## O vacancy decorated with H and F near the interface of amorphous SiO2 on amorphous InGaZnO4, a-InGaZnO4 side of interface 2, d = 1.2 Å
HISS results
remark: one site in one model; includes a wider rearrangement of the stack; a lower structure may be missing; not checked against measurements
E_pass (H2 and F2 molecular references, < 0 if exothermic) at EF = E_midgap of amorphous InGaZnO4: -5.55 eV
reaction energy for defect + HF → passivated defect (negative if exothermic), Fermi level at midgap of amorphous InGaZnO4: -2.51 eV